Cs2LiY(BH4)6 (Fm-3) by r²SCAN → electron density of states mass 4.8 m_e, effective density of conduction states at 300 K 2.6e+20 per cm³, distance to the next conduction band 0.00 eV, hole mass 2.0 m_e, hole density of states mass 4.5 m_e, effective density of valence states at 300 K 2.4e+20 per cm³
ordered Na1.5Li0.5Se (P-4m2, #115) by r²SCAN → electron density of states mass 0.27 m_e, effective density of conduction states at 300 K 3.6e+18 per cm³, distance to the next conduction band 0.84 eV, hole mass 2.1 m_e, hole density of states mass 7.1 m_e, effective density of valence states at 300 K 4.8e+20 per cm³
KNaFe2Br8 (P-3, #147) by r2SCAN+U+rVV10 → electron density of states mass 21 m_e, effective density of conduction states at 300 K 2.3e+21 per cm³, distance to the next conduction band of its spin 0.00 eV, hole mass 6.1 m_e, hole density of states mass 6.8 m_e, effective density of valence states at 300 K 4.5e+20 per cm³
NdGeBO5 (P21/c, #14) by r²SCAN → electron density of states mass 0.53 m_e, effective density of conduction states at 300 K 9.6e+18 per cm³, distance to the next conduction band 0.58 eV, hole mass 7.8 m_e, hole density of states mass 10 m_e, effective density of valence states at 300 K 8e+20 per cm³
Rb2BaNp2O7 (I4/mmm, #139) by r²SCAN → electron density of states mass 6.3 m_e, effective density of conduction states at 300 K 4e+20 per cm³, distance to the next conduction band of its spin 0.05 eV, hole mass 2.6 m_e, hole density of states mass 3.4 m_e, effective density of valence states at 300 K 1.6e+20 per cm³
Ba2CuZn2P3 (P63/mmc) by r²SCAN → electron density of states mass 1.5 m_e, effective density of conduction states at 300 K 4.6e+19 per cm³, distance to the next conduction band 0.00 eV, hole mass 0.43 m_e, hole density of states mass 0.95 m_e, effective density of valence states at 300 K 2.3e+19 per cm³
LiTl3Pa2Te6 (C2/m, #12) by r2SCAN+rVV10 → electron density of states mass 7.9 m_e, effective density of conduction states at 300 K 5.6e+20 per cm³, distance to the next conduction band of its spin 0.00 eV, hole density of states mass 29 m_e, effective density of valence states at 300 K 3.9e+21 per cm³, distance to the next valence band of its spin 0.00 eV
K2SnAsH (P21/m, #11) by r2SCAN+rVV10 → electron density of states mass 0.46 m_e, effective density of conduction states at 300 K 7.9e+18 per cm³, distance to the next conduction band 0.25 eV, hole mass 0.64 m_e, hole density of states mass 0.86 m_e, effective density of valence states at 300 K 2e+19 per cm³
ScMoO4 (Pbcn, #60) by r2SCAN+U → electron density of states mass 2.0 m_e, effective density of conduction states at 300 K 7.2e+19 per cm³, distance to the next conduction band of its spin 0.06 eV, hole mass 3.1 m_e, hole density of states mass 5.9 m_e, effective density of valence states at 300 K 3.6e+20 per cm³
Bi3OsO7 (P21, #4) by r²SCAN → electron density of states mass 1.3 m_e, effective density of conduction states at 300 K 3.9e+19 per cm³, distance to the next conduction band of its spin 0.00 eV, hole mass 0.69 m_e, hole density of states mass 1.8 m_e, effective density of valence states at 300 K 6.2e+19 per cm³
CaGeF4 (Amm2) by r²SCAN → electron density of states mass 0.59 m_e, effective density of conduction states at 300 K 1.1e+19 per cm³, distance to the next conduction band 1.80 eV, hole mass 3.2 m_e, hole density of states mass 3.5 m_e, effective density of valence states at 300 K 1.7e+20 per cm³
In2S3 (indium(III) sulfide) (C2/m, #12) by r²SCAN → electron density of states mass 1.4 m_e, effective density of conduction states at 300 K 4.1e+19 per cm³, distance to the next conduction band 1.43 eV, hole mass 1.3 m_e, hole density of states mass 3.2 m_e, effective density of valence states at 300 K 1.4e+20 per cm³
Ca2Mn2Si4O11(OH)4·2H2O (C2, #5) by r2SCAN+U → electron density of states mass 9.1 m_e, effective density of conduction states at 300 K 6.9e+20 per cm³, distance to the next conduction band of its spin 0.28 eV, distance to the conduction bottom of the other spin 1.51 eV, hole mass 2.5 m_e, hole density of states mass 2.1 m_e
Li2(NH3)8Te2 (P-1, #2) by r2SCAN+rVV10 → electron density of states mass 2.9 m_e, effective density of conduction states at 300 K 1.2e+20 per cm³, distance to the next conduction band 1.55 eV, hole mass 13 m_e, hole density of states mass 13 m_e, effective density of valence states at 300 K 1.2e+21 per cm³
Lu3NbO7 (P-1) by r²SCAN → electron density of states mass 4.0 m_e, effective density of conduction states at 300 K 2e+20 per cm³, distance to the next conduction band 0.08 eV, hole mass 2.6 m_e, hole density of states mass 3.1 m_e, effective density of valence states at 300 K 1.4e+20 per cm³
C8H18N2O4 (C2/m, #12) by r2SCAN+rVV10 → electron density of states mass 4.4 m_e, effective density of conduction states at 300 K 2.3e+20 per cm³, distance to the next conduction band 0.18 eV, hole mass 5.6 m_e, hole density of states mass 11 m_e, effective density of valence states at 300 K 8.6e+20 per cm³